{"compound": "RbCuMnTe2", "space_group": "I-4m2", "method": "r²SCAN+rVV10", "nearest-neighbour Cu–Te distance [angstrom]": 2.69, "nearest-neighbour Mn–Te distance [angstrom]": 2.69, "nearest-neighbour Rb–Te distance [angstrom]": 3.74}
{"compound": "Ta4NiGa", "space_group": "P4/mcc, tetragonal", "method": "r2SCAN", "Ga–Ga nearest-neighbor distance [angstrom]": 2.47, "Ni–Ni nearest-neighbor distance [angstrom]": 2.47, "nearest-neighbour Ta–Ni distance [angstrom]": 2.60}
{"compound": "Cs2Sr2USe6", "space_group": "C2/m, monoclinic", "method": "r²SCAN+rVV10", "nearest-neighbour U–Se distance [angstrom]": 2.70, "nearest-neighbour Sr–Se distance [angstrom]": 3.08, "nearest-neighbour Cs–Se distance [angstrom]": 3.58}
{"compound": "V3ZnN", "space_group": "Cmcm, orthorhombic", "method": "r2SCAN", "nearest-neighbour V–N distance [angstrom]": 1.95, "nearest-neighbour V–Zn distance [angstrom]": 2.55}
{"compound": "AgIn5Ga", "space_group": "C2/c, monoclinic", "method": "r2SCAN", "nearest-neighbour Ag–In distance [angstrom]": 2.85, "nearest-neighbour In–Ga distance [angstrom]": 2.85}
{"compound": "NbPt8", "space_group": "I4/mmm, tetragonal", "method": "r2SCAN", "Pt–Pt nearest-neighbor distance [angstrom]": 2.73, "nearest-neighbour Nb–Pt distance [angstrom]": 2.76}
{"compound": "La2ScCrSe6", "space_group": "P21/c", "method": "r2SCAN", "nearest-neighbour Cr–Se distance [angstrom]": 2.53, "nearest-neighbour Sc–Se distance [angstrom]": 2.65, "nearest-neighbour La–Se distance [angstrom]": 2.98}
{"compound": "CsKSn2O3", "space_group": "R-3m, rhombohedral", "method": "r²SCAN+rVV10", "nearest-neighbour Sn–O distance [angstrom]": 2.04, "nearest-neighbour K–O distance [angstrom]": 3.02, "nearest-neighbour Cs–O distance [angstrom]": 3.14}
{"compound": "NaBeSb", "space_group": "P63/mmc", "method": "r2SCAN", "nearest-neighbour Be–Sb distance [angstrom]": 2.40, "nearest-neighbour Na–Be distance [angstrom]": 3.34}
{"compound": "TiV(PO4)3", "space_group": "R3c, rhombohedral", "method": "r2SCAN", "nearest-neighbour P–O distance [angstrom]": 1.51, "nearest-neighbour V–O distance [angstrom]": 1.81, "nearest-neighbour Ti–O distance [angstrom]": 1.91}
{"compound": "V2Cr8Fe", "space_group": "C2/m, monoclinic", "method": "r2SCAN", "Cr–Cr nearest-neighbor distance [angstrom]": 2.51, "nearest-neighbour Cr–Fe distance [angstrom]": 2.55, "nearest-neighbour V–Cr distance [angstrom]": 2.55}
{"compound": "CsNpVCl6", "space_group": "P312", "method": "r²SCAN+U+rVV10", "nearest-neighbour V–Cl distance [angstrom]": 2.51, "nearest-neighbour Np–Cl distance [angstrom]": 2.74, "nearest-neighbour Cs–Cl distance [angstrom]": 3.43}
{"compound": "K2CdF4", "space_group": "Pbam, orthorhombic", "method": "r2SCAN", "nearest-neighbour Cd–F distance [angstrom]": 2.18, "nearest-neighbour K–F distance [angstrom]": 2.60}
{"compound": "Sc3BiSb2", "space_group": "Immm, orthorhombic", "method": "r²SCAN+rVV10", "nearest-neighbour Sc–Sb distance [angstrom]": 2.93, "nearest-neighbour Sc–Bi distance [angstrom]": 2.95}
{"compound": "CaAl2SiO6", "space_group": "P21/c, monoclinic", "method": "r2SCAN", "nearest-neighbour Si–O distance [angstrom]": 1.60, "nearest-neighbour Al–O distance [angstrom]": 1.72, "nearest-neighbour Ca–O distance [angstrom]": 2.32}
{"compound": "NdMn3V4O12", "space_group": "R-3, rhombohedral", "method": "r²SCAN+U", "nearest-neighbour V–O distance [angstrom]": 1.96, "nearest-neighbour Mn–O distance [angstrom]": 1.97, "nearest-neighbour Nd–O distance [angstrom]": 2.61}
{"compound": "Ca3GaN3", "space_group": "Cmce, orthorhombic", "method": "r2SCAN", "nearest-neighbour Ga–N distance [angstrom]": 1.97, "nearest-neighbour Ca–N distance [angstrom]": 2.43}
{"compound": "Ac2GaAlO6", "space_group": "Fm-3m, cubic", "method": "r2SCAN", "nearest-neighbour Al–O distance [angstrom]": 1.92, "nearest-neighbour Ga–O distance [angstrom]": 1.99, "nearest-neighbour Ac–O distance [angstrom]": 2.76}
{"compound": "Hg4SiS6", "space_group": "Cc", "method": "r2SCAN", "nearest-neighbour Si–S distance [angstrom]": 2.11, "nearest-neighbour Hg–S distance [angstrom]": 2.52}
{"compound": "Ba6AsPo2I3", "space_group": "C2/m", "method": "r²SCAN+rVV10", "nearest-neighbour Ba–As distance [angstrom]": 3.24, "nearest-neighbour Ba–Po distance [angstrom]": 3.48, "nearest-neighbour Ba–I distance [angstrom]": 3.54}
{"compound": "Na2PbUTe4", "space_group": "P2/m, monoclinic", "method": "r²SCAN+rVV10", "nearest-neighbour U–Te distance [angstrom]": 3.03, "nearest-neighbour Na–Te distance [angstrom]": 3.17, "nearest-neighbour Pb–Te distance [angstrom]": 3.21}
{"compound": "NaZnO", "space_group": "C2/m, monoclinic", "method": "r2SCAN", "nearest-neighbour Zn–O distance [angstrom]": 1.93, "nearest-neighbour Na–O distance [angstrom]": 2.26}
{"compound": "Y2PtGa3", "space_group": "Fmmm, orthorhombic", "method": "r2SCAN", "Ga–Ga nearest-neighbor distance [angstrom]": 2.51, "nearest-neighbour Pt–Ga distance [angstrom]": 2.53, "nearest-neighbour Y–Pt distance [angstrom]": 3.07}
{"compound": "BaPd4SbAs2", "space_group": "P4/mmm, tetragonal", "method": "r2SCAN", "nearest-neighbour Pd–As distance [angstrom]": 2.57, "nearest-neighbour Pd–Sb distance [angstrom]": 2.69, "nearest-neighbour Ba–As distance [angstrom]": 3.44}
{"compound": "Ca3ZnAl3Sn2", "space_group": "P-62m", "method": "r2SCAN", "nearest-neighbour Zn–Al distance [angstrom]": 2.80, "nearest-neighbour Al–Sn distance [angstrom]": 2.91, "nearest-neighbour Ca–Zn distance [angstrom]": 2.99}
{"compound": "CaMgAu2Ga2", "space_group": "P-3m1", "method": "r2SCAN", "nearest-neighbour Au–Ga distance [angstrom]": 2.56, "nearest-neighbour Mg–Au distance [angstrom]": 2.93, "nearest-neighbour Ca–Ga distance [angstrom]": 3.27}
{"compound": "NaLiMnTe2", "space_group": "P3m1, trigonal", "method": "r²SCAN+rVV10", "nearest-neighbour Mn–Te distance [angstrom]": 2.69, "nearest-neighbour Li–Te distance [angstrom]": 2.72, "nearest-neighbour Na–Te distance [angstrom]": 3.15}
{"compound": "ScPtZn2", "space_group": "Pmmn, orthorhombic", "method": "r2SCAN", "nearest-neighbour Pt–Zn distance [angstrom]": 2.65, "nearest-neighbour Sc–Zn distance [angstrom]": 2.73}
{"compound": "ordered W0.75Mo0.25", "space_group": "Cm, monoclinic", "method": "r2SCAN", "Mo–Mo nearest-neighbor distance [angstrom]": 2.74, "nearest-neighbour W–Mo distance [angstrom]": 2.74}
{"compound": "Na2CeF6", "space_group": "P321, trigonal", "method": "r2SCAN", "nearest-neighbour Ce–F distance [angstrom]": 2.20, "nearest-neighbour Na–F distance [angstrom]": 2.26}
{"compound": "AgBiF5", "space_group": "C2/c, monoclinic", "method": "r2SCAN", "nearest-neighbour Ag–F distance [angstrom]": 2.08, "nearest-neighbour Bi–F distance [angstrom]": 2.21}
{"compound": "RbCaCdBr5", "space_group": "C2/c, monoclinic", "method": "r²SCAN+rVV10", "nearest-neighbour Cd–Br distance [angstrom]": 2.59, "nearest-neighbour Ca–Br distance [angstrom]": 2.78, "nearest-neighbour Rb–Br distance [angstrom]": 3.36}